Computed values

According to DFT (r2SCAN), ordered Ru$_{2}$Si$_{1.5}$Ge$_{1.5}$ (C222, No. 21) has a formation energy from the elements of -0.44 eV per atom.